Calculated properties

- Ti3Rh3Ni2B [P-62m]: HSE06 computed band gap E_g 0.00 eV
- MgAl2Se4 [P-42m, no. 111]: HISS computed band gap E_g 3.54 eV